Simulation summary

| compound | symmetry | system | functional | remark | result |
|---|---|---|---|---|---|
| Ag2SnTe2Se | Cmc21 | Se on Te's site, in the growth that favours it most | r2SCAN+rVV10 with HSE06 band edges | - | formation energy with the Fermi level at midgap 0.05 eV |
| YWN3 | #15 | Y on the W site | r2SCAN with HSE06 band edges | - | no-phonon line energy for hole trapping by the defect in charge state +1 1.74 eV; relaxation energy E_rel (hole capture, initial charge +1) 0.67 eV; mean phonon energy ħω for hole capture at q = +1 113 meV; classical hole capture barrier (q = +1) 0.42 eV; emission peak energy for radiative hole capture in charge state +1 1.07 eV; emission linewidth at 300 K for hole capture by the +1 charge state 0.66 eV |
| YAlS3 | Pnma | (010) surface, ending in half a plane of Al over S, from the bulk band edges | r²SCAN | - | VBM depth below vacuum 6.03 eV |
| Rh | - | vacancy-assisted diffusion of substitutional Cu on Rh sites | r²SCAN | - | migration barrier for 3D percolation 1.61 eV; highest TS energy among impurity hops 0.90 eV; Qd 3.43 eV; formation energy of a vacancy 1.81 eV; binding energy of the solute-vacancy pair (positive when bound) -0.01 eV |
| ScAgAu3(0 0 1) | #8 | top layer half a layer of Au, then Ag | r²SCAN | - | work function Φ 4.43 eV |
| GaSe | C2/m | interstitial H | r2SCAN+rVV10 with HSE06 band edges | - | no-phonon line energy for electron trapping by the defect in charge state 0 1.35 eV; Franck–Condon shift for electron capture at charge 0 1.56 eV |
| InGaZnO4 | #10 | Al–Al defect pair (Al_Zn–Al_Zn), ordered alloy | HSE | - | binding energy ((Al_Zn–Al_Zn)^{2+} from Al_Zn^{+} + Al_Zn^{+}, positive = bound) -0.44 eV |
| Y6P2TeSe3(1 0 0) | #12 | top layer Se, then P | r²SCAN | - | work function Φ 2.89 eV |
| Na3AlS3 | P21/c | (10-2) surface, ending in Na over Na, from the bulk band edges | r²SCAN | - | E_vac − E_CBM 0.91 eV |
| NaZr2AsTe2 | R-3m | (01-12) surface, ending in Te over Zr | r2SCAN+rVV10 | - | direction-averaged surface stress (tensile positive) 0.7 N/m |
| monoclinic HfO2 | - | interstitial B (B_i) diffusion, 3+ charge state | HSE | this method missed its lab check | activation energy for migration along [0 0 1] 0.70 eV |
| Bi3SbO7 | P-1 | Sb vacancy, site 1b at 0 0 0.5, in the growth that favours it most | r2SCAN with HSE06 band edges | - | formation energy with the Fermi level at midgap 3.00 eV |